Formula & Symmetry & System & Method & Remark & Result & experiment \\
\hline
rock-salt PbTe & Fm-3m & Pt substituting for Pb, 1 in 16 & r²SCAN+rVV10 & - & calculated energy gap between occupied and unoccupied states 0.000 eV & - \\
Sr2PdIn2 & - & (001) film, about 11 Å thick (on the ordered crystal's own axes) & r²SCAN & - & workfunction 3.1 eV & - \\
TiCoGe$_2$ (100) & P4/nmm, #129 & 7.4 Å slab & LDA & doubtful: it includes the strain energy of another functional's geometry & surface energy per unit area 1.9 J m⁻² & - \\
Li$_2$NbO$_3$ (010) & C2/m, #12 & 8.8 Å slab & HSE & - & electron affinity (EA) 2.4 eV & - \\
Mg$_2$Rh$_3$Ge$_2$ & R$\bar{3}$m, #166 & - & r²SCAN & - & electronic density of states near the Fermi level (within about 0.2 eV) 0.444 states/eV per atom & - \\
Ni$_3$AgSn$_2$Sb (010) & Cm, #8 & 6.2 Å slab & GAM & - & workfunction 4.2 eV & - \\
GeS2 & P42/nmc & - & r²SCAN+D3(BJ) & - & Voigt–Reuss–Hill shear modulus 15.38 GPa; Hill-averaged Young's modulus 40.10 GPa; elastic tensor component C$_{11}$ 155.6 GPa; elastic tensor component C$_{12}$ -1.08 GPa; elastic tensor component C$_{13}$ 13.11 GPa; elastic tensor component C$_{33}$ 27.47 GPa & GeS2 (amorphous): shear modulus 8.9 GPa, Young's modulus 20 GPa \\
MgScZnIn & F$\bar{4}$3m, #216 & - & PET-OMat-S (machine-learned potential) & - & formation energy per atom -0.3 eV atom⁻¹ & - \\
RbWCl$_6$ & R$\bar{3}$m, #166 & - & r²SCAN & - & cell parameter a 9.522 Å; c lattice constant 8.589 Å; D$_{calc}$ 3.561 g/cm3; average distance from each atom to its closest neighbor 2.476 Å; mean W–neighbor distance (6 nearest neighbors) 2.329 Å & - \\
NbW4Mo & C2/m & (100) surface, 3.9 Å film & r²SCAN+SOC & - & calculated energy gap 0.0 eV & - \\
Ca4Ti4O11 & Pm & - & SOGGA11 & - & electronic density of states near the Fermi level (within about 0.4 eV) 0.315 states/eV per atom; maximum local spin moment 0.006 μB & - \\
Ga2AlAs3 & P31m & (10-10) surface, 18.0 Å film & HSE & - & VBM depth below vacuum 5.4 eV & - \\
Nb$_4$AlB (101) & P4/mcc, #124 & 7.7 Å slab & vdW-DF2 & - & workfunction 4.2 eV & - \\
NaMg$_2$AlSe$_4$ (100) & I$\bar{4}$2m, #121 & 12.6 Å slab & HSE & - & average distance from each atom to its closest neighbor 2.478 Å; extent of the slab's atomic coordinates along the surface normal 12.29 Å; shortest interatomic distance 2.328 Å & - \\
NiAgCuAl$_4$ & Pm, #6 & - & EAM (force field) & doubtful: it relaxed to a cell whose proportions differ from the given one's by over 8% & bulk modulus 111 GPa & - \\
CsScS2 & P63/mmc & (11-20) surface, 9.6 Å film & HSE & - & calculated energy gap 2.8 eV & - \\
LiLa2RuO6 & C2/m & Mn substituting for Ru, 1 in 4 & PBEsol+DMFT & not the ground state & maximum PM-phase persistent d-shell moment 2.903 μB; max. d-shell μ$_{inst}$ 3.132 μB & - \\
GdCr$_2$Si$_2$ & I4/mmm, #139 & - & HSE & - & electronic density of states near the Fermi level (within about 0.2 eV) 0.306 states/eV per atom; spin polarization near E$_F$ -3.50 %; maximum local spin moment 7.028 μB & - \\
Mn$_2$FeSi & I4/mmm, #139 & neutral manganese on the iron site (Mn$_{Fe}$), 32-site supercell & GGA-PBEsol & doubtful & electronic density of states near the Fermi level (within about 0.4 eV) 0.937 states/eV per atom; spin polarization near E$_F$ 70.60 %; total spin moment per cell 15.13 μB; maximum local spin moment 2.280 μB & - \\
ordered PbSe$_{0.25}$Te$_{0.25}$S$_{0.5}$ & Cmmm, #65 & - & AM05 & doubtful: the cell and its end members may not have kept one structure & formation energy referenced to the Cmmm phases of Pb$_4$SeTe$_3$ and Pb$_4$SeS$_3$ 40.43 meV/atom & - \\
UCu4Al8 & I4/mmm & neutral U-on-Cu antisite, 26-atom cell & r²SCAN & - & electronic density of states near the Fermi level (within about 0.4 eV) 0.544 states/eV per atom; spin polarization near E$_F$ 17.86 %; total spin moment per cell 6.578 μB; maximum local spin moment 2.417 μB & - \\
ZrMoS$_4$ & P$\bar{3}$m1, #164 & - & GFN1-xTB (tight binding) & doubtful: it relaxed to a cell whose proportions differ from the given one's by over 8% & electronic density of states near the Fermi level (within about 0.4 eV) 0.233 states/eV per atom & - \\
copper aluminum ditelluride & - & neutral copper vacancy (V$_{Cu}$) in a sheet, 36-atom simulation cell, with respect to the elemental phases & GGA-PBEsol & - & defect formation energy 0.3 eV & - \\
CsRbPdS$_2$ (100) & Imm2, #44 & 11.0 Å slab & HSE & - & surface energy per unit area 0.6 J m⁻² & - \\
YWN3 & C2/m & - & vdW-DF-cx & doubtful: it includes the strain energy of another functional's geometry & formation energy per atom -1.1 eV atom⁻¹ & - \\
TaPt (100) & Pmma, #51 & 11.5 Å slab & HSE & - & workfunction 5.0 eV & - \\
PtNi$_3$Si$_5$ & P3m1, #156 & neutral nickel vacancy (V$_{Ni}$) (next to 4 Si), 36-atom simulation cell, with respect to the elemental phases & LDA & doubtful: it includes the strain energy of another functional's geometry & defect formation energy 0.9 eV & - \\
SrAu$_2$In & P6$_3$/mmc, #194 & neutral gold vacancy (V$_{Au}$), 32-atom simulation cell, with respect to the elemental phases & PET-OMAD-S (machine-learned potential) & - & defect formation energy 0.8 eV & - \\
Y$_2$ScRh$_3$ & P4/mmm, #123 & - & r²SCAN & doubtful & electronic density of states near the Fermi level (within about 0.2 eV) 0.358 states/eV per atom & - \\
PdAuCuSn$_2$ (11$\bar{2}$0) & P3m1, #156 & 6.6 Å slab & r²SCAN & - & average distance from each atom to its closest neighbor 2.682 Å; extent of the slab's atomic coordinates along the surface normal 4.753 Å; shortest interatomic distance 2.606 Å & - \\
MnFe$_4$Co & P3m1, #156 & - & GGA-PBEsol & - & electronic density of states near the Fermi level (within about 0.4 eV) 1.351 states/eV per atom & - \\
Cs$_2$Bi$_2$O$_5$ & P1, #1 & oxygen-site nitrogen (N$_{O}$) (site 5 of 5), dopant: N, 10% & HSE & doubtful: the run may have ended in a false, metastable or unconverged electronic or spin state & calculated energy gap between occupied and unoccupied states 0.000 eV; total spin moment per cell 0.000 μB; maximum local spin moment 0.000 μB & - \\